First-principles data

DD-RSH-CAM predicts that Taᵢ in 2H-WSe₂ has a distance from the Ta atom to its nearest neighbour, Se (charge +2) of 2.60 Å, a distance from the Ta atom to its nearest neighbour, Se (charge +1) of 2.60 Å, a distance from the Ta atom to its nearest neighbour, Se (charge 0) of 2.30 Å and a distance from the Ta atom to its nearest neighbour, Se (charge -2) of 2.32 Å.